HSE06 on r²SCAN geometries run on amorphous phase of In-Ga-Zn-O with 3:1:1 cation stoichiometry, Zn atom (bonded to 4 O; 3.42 Å from the defect) at an O vacancy holding one H (charge +1; as H on metal; the missing O was bonded to 2 In and 1 Zn; nearest metals In at 1.8 Å, Zn at 1.9 Å, In at 2.1 Å, In at 3.3 Å and Zn at 3.4 Å) (remark: such values missed their lab check; a learned potential made the glass; includes a lasting rearrangement of the glass) finished: ⁶⁷Zn NQCC (C_Q) = 31.1 MHz
transition-state theory on r²SCAN+rVV10 run on pristine TiN(100), reaction [C8H10N]* + Ru(EtCp)2 → EtCp* + [C8H10N]Ru(EtCp)* (Ru(EtCp)2 = bis(ethylcyclopentadienyl)ruthenium) at a full inhibitor layer of N,N-dimethylaniline (bound by PhNMe2 → C8H10N* + ½ H2; 2.2 per nm²), less one molecule per cell,, 1.78 nm² cell, gas at 10 Pa (remark: not checked against measurements; from a constrained structure, not a true saddle; its electronic state is in doubt; with estimated vibrations) finished: log10 of the pre-exponential factor for the reaction from the adsorbed state in s⁻¹ at 250 °C = 13.5, log10(k/s⁻¹) from the adsorbed state at 250 °C = -40.0